At the HSE03 level, monoclinic LaTaO₄ (lanthanum tantalate) in #15 shows a calculated smallest direct gap of 5.515 eV.

According to HSE06@PBE, rhombohedral LiPF₆ (lithium hexafluorophosphate) in #148 (biaxially strained by +3% in the (0001) plane, cell otherwise fixed) has a calculated smallest direct gap of 9.871 eV.

At the DFT-HSE06 level, trigonal SiSe₂ (silicon diselenide) in #164 shows a calculated smallest direct gap of 1.840 eV.

At the DFT-HSE06 level, monoclinic ordered In₀.₇₅Ga₀.₂₅N in #8 ((001)-plane biaxial strain: +1.2%) shows a calculated smallest direct gap of 0.827 eV.

At the DFT-PBEsol level, monoclinic Cd₃HgS₃Se in #6 (+3% [001] uniaxial strain, lateral dimensions fixed) shows a calculated smallest direct gap of 0.263 eV.

According to HSE06@PBE, cubic Hf₃GeO₈ in #215 ((111)-plane biaxial strain: -1%) has a calculated smallest direct gap of 6.281 eV.

At the PBE0 level, Pb3SnS4 in P4/mmm (+2.4% biaxial strain in the (110) plane, other dimensions held) shows a calculated smallest direct gap of 1.022 eV.

According to HSE06@PBE, monoclinic magnesium cadmium mercury sulfide (Mg₃Cd₄HgS₈) in #6 (lattice fixed to that of Mg₃Cd₄HgSe₈) has a calculated smallest direct gap of 2.039 eV.

According to HSE06@PBE, CdZnTe2 in P3m1 (at 6 GPa) has a calculated smallest direct gap of 1.929 eV.

At the HSEsol level, tetragonal CsRbCu₂Hf₂N₄ in #121 ((001)-plane biaxial strain: +1%) shows a calculated smallest direct gap of 1.805 eV.

In the lab, InN (P63mc) shows a band gap of 0.7 eV (300 K, direct). According to DFT-HSE06, w-indium nitride has a calculated smallest direct gap of 0.719 eV.

At the PBE0@PBE level, tetragonal rubidium potassium mercury oxide (RbKHgO₂) in #107 (uniaxial strain ε = -2.4% along [001]) shows a calculated smallest direct gap of 4.375 eV.

At the PBE0 level, monoclinic rubidium potassium bromide (RbK₅Br₆) in #12 (lattice fixed to that of RbK₅Cl₆) shows a calculated smallest direct gap of 6.851 eV.

According to HSE06@PBE, rhombohedral lithium tantalum oxide (Li₇TaO₆) in #146 has a calculated smallest direct gap of 6.630 eV.

At the HSE06@PBE level, a two-dimensional crystal of BiSbSe₂Te (both in-plane lattice constants changed by +1.5%) shows a calculated smallest direct gap of 1.736 eV.

According to HSE06@PBE, trigonal Ge₂SbAsSe₅ in #156 has a calculated smallest direct gap of 0.401 eV.

According to WC, cubic Cs₂SnI₆ (cesium tin(IV) iodide) in #225 has a calculated smallest direct gap of 0.198 eV.

According to DFT (LDA), hexagonal HfSiC₂ in #186 (pressurized to 2.5 GPa) has a calculated smallest direct gap of 1.023 eV.

At the PBE+D3 level, orthorhombic AlB₃N₄ in #44 shows a calculated smallest direct gap of 2.822 eV.

At the DFT-PBE level, orthorhombic ordered Cd₀.₅Zn₀.₅O in #26 (uniaxial strain ε = +1.5% along [100]) (remark: doubtful: the gap is so narrow that the bands may be crossed or inverted) shows a calculated smallest direct gap of 0.088 eV.

In experiments on Bi2S3 (Pnma), the smallest direct gap is 1.7 eV (electrodeposited film). At the DFT (LDA) level, orthorhombic Bi₂S₃ (bismuth sulfide) in #62 (uniaxial strain ε = +2% along [010]) shows a calculated smallest direct gap of 1.083 eV.

According to DFT-HSE06, cubic K₃PBr₆ in #225 (pressurized to 1 GPa) has a calculated smallest direct gap of 3.241 eV.

As measured, unstrained GaN (wurtzite, P63mc) has a band gap of 3.5 eV (300 K). At the PBE0@PBE level, hexagonal gallium nitride ((112̄0)-plane biaxial strain: +0.8%) shows a calculated smallest direct gap of 3.699 eV.

At the DFT-PBEsol level, a sheet of Pt2Se3S shows a calculated smallest direct gap of 1.587 eV.

According to DFT-HSE06, hexagonal ordered Cs₀.₅Li₀.₅Te in #194 (pressurized to 1.5 GPa) has a calculated smallest direct gap of 0.368 eV.

According to HSE06@PBE, orthorhombic HfSi₂O₆ in #21 (uniaxial strain ε = -2% along [010]) has a calculated smallest direct gap of 6.867 eV.

At the HSE06@PBE level, Ga4SeS3 in P3m1 (+2.4% uniaxial strain along [1-100]) shows a calculated smallest direct gap of 1.901 eV.

At the DFT-HSE06 level, HfGeTiSiO8 in I-4m2 shows a calculated smallest direct gap of 2.716 eV.

At the RPBE level, trigonal Ga₃Al₃P₅As in #156 ((0001)-plane biaxial strain: -0.5%) shows a calculated smallest direct gap of 1.422 eV.

According to DFT-PBEsol, orthorhombic GeTiO₄ in #65 has a calculated smallest direct gap of 1.161 eV.

At the PBE0@PBE level, rhombohedral LiNO₃ (lithium nitrate) in #167 (uniaxial strain ε = -0.5% along [112̄0]) shows a calculated smallest direct gap of 6.394 eV.

According to DFT (LDA), a two-dimensional crystal of CaH₂O₂ has a calculated smallest direct gap of 4.216 eV.